crystal; case; method; remark; length of the shortest titanium–silicon bond [Å]; maximum bond distance r_max(Ti–Si) [Å]; distance from surface Ti to the bonded Cl atom of the adsorbate [Å]; distance from surface Ti to the bonded Sn atom of the adsorbate [Å]
clean (001) face of TiSi2 in the C54 structure; "surface Ti atom (bonded to 8 Si, and to Cl and Sn of the adsorbate; level with the adsorbate-free surface's top heavy atom; one of 2 alike) beside reacted SnCl4 (split into Cl2Sn (on Si and Ti) and 2 × Cl (on Ti)), coverage = 0.64/nm2"; r2SCAN+rVV10; "the thin slab distorts; the surface is metastable, as it has a lower form; other products may be lower"; 2.60; 2.90; 2.34; 3.39